{"compound": "monoclinic HgCu2SiTe2S2", "space_group": "C2", "method": "DFT-r2SCAN", "calculated bandgap energy [eV]": 0.38}
{"compound": "trigonal ordered In2.5Al0.5O2", "space_group": "P-3m1", "method": "DFT-r2SCAN", "calculated bandgap energy [eV]": 0.00}
{"compound": "tetragonal Na2CsSbSe4", "space_group": "I-42m", "method": "G0W0 with spin-orbit coupling", "calculated bandgap energy [eV]": 3.40}
{"compound": "orthorhombic Al5Sr2", "space_group": "Cmcm", "system": "spin-unpolarized", "method": "DFT-r2SCAN", "calculated bandgap energy [eV]": 0.00}
{"compound": "monoclinic SnHfBaTe5", "space_group": "Pm", "method": "DFT-r2SCAN", "calculated bandgap energy [eV]": 0.00}
{"compound": "rhombohedral InScS2", "space_group": "R-3m", "method": "DFT-HSE06", "calculated bandgap energy [eV]": 0.79}
{"compound": "Ba2AlAtO6", "space_group": "Fm-3m", "method": "DFT-HSE06", "calculated bandgap energy [eV]": 3.63}
{"compound": "triclinic ordered TlSbTe0.25S1.75", "space_group": "P1", "method": "G0W0 with spin-orbit coupling", "calculated bandgap energy [eV]": 0.72}
{"compound": "trigonal Ti2Hf2ScAuSrBa5O18", "space_group": "P3m1", "method": "DFT-HSE06", "calculated bandgap energy [eV]": 2.91}
{"compound": "monoclinic ScCoMgCu4Cs4F24", "space_group": "P2/m", "method": "r2SCAN+U", "calculated bandgap energy [eV]": 1.38}
{"compound": "LaRhH3", "space_group": "Pm-3m", "method": "DFT-r2SCAN", "calculated bandgap energy [eV]": 0.00}
{"compound": "orthorhombic GaCu3Mn3Ge", "space_group": "Amm2", "method": "DFT-r2SCAN", "calculated bandgap energy [eV]": 0.00}
{"compound": "SrCrSb", "space_group": "P4/nmm", "method": "DFT-HSE06", "calculated bandgap energy [eV]": 0.51}
{"compound": "CrTa3N6", "space_group": "Ia-3", "method": "DFT-r2SCAN", "calculated bandgap energy [eV]": 0.32}
{"compound": "chalcopyrite LiGaTe2", "space_group": "I-42d", "method": "DFT-HSE06", "calculated bandgap energy [eV]": 2.53, "lab value": "band gap 2.41 eV (chalcopyrite, single crystal, 298 K)"}
{"compound": "rhombohedral Mo2Ba3O9", "space_group": "R-3c", "method": "DFT-HSE06", "calculated bandgap energy [eV]": 4.22}